Simulation summary

## (100) face of Si0.5Ge0.5 with a dimer reconstruction of 2×1 periodicity and one chemisorbed hydrogen per dimer atom, recoil ejection of GeH from the surface, kick 50° from the outward normal at a random open azimuth to the group GeH as a whole, which has 2 Ge-Ge and 1 Ge-Si bonds to the surface and whose Ge lies 1.45 Å below the highest atom, 1.22 nm² cell at 0 K, one trajectory after a recoil of 9.039 eV
r²SCAN molecular dynamics results
maximum slab-atom displacement d_max as the GeH clears the surface: 1.24 Å

## rearranged amorphous Al2O3 with OH, then modified by adding 7.2 HCl per nm², recoil ejection of HCl from the surface, single trajectory, 0.3336 eV kick to the whole HCl along the outward normal, not covalently bound, Cl topmost, 1.11 nm² surface cell at 0 K
r²SCAN molecular dynamics results
remark: may be off, as the trajectory didn't conserve energy well; a learned potential made the glass
maximum slab-atom displacement d_max as the HCl clears the surface: 1.07 Å

## clean Ru(0001) + 7.9 Cl/nm², recoil ejection of RuCl from the surface, kick along the outward normal to the group fragment of 1 Ru and 1 Cl as a whole with ligands that it shared with its neighbours, which has 9 Ru-Ru, 2 Ru-Cl and 2 Cl-Ru bonds to the surface and whose Ru lies 2.09 Å below the highest atom, 0.76 nm² cell at 0 K, one trajectory after a recoil of 10.08 eV
r²SCAN molecular dynamics results
largest displacement in the slab (as the fragment of 1 Ru and 1 Cl comes clear): 1.83 Å

## reconstructed OH-terminated amorphous InGaZnO4 surface after OH-to-Cl exchange at 5.2 nm⁻², recoil ejection of GaCl from the surface, kick along the outward normal to the group GaCl as a whole with ligands that it shared with its neighbours, which has 3 Ga-O and 1 Cl-In bonds to the surface and whose Ga lies 3.27 Å below the highest atom, 1.16 nm² cell at 0 K, one trajectory after a recoil of 15.49 eV
r²SCAN molecular dynamics results
remark: a learned potential made the glass
maximum slab-atom displacement d_max as the GaCl clears the surface: 1.10 Å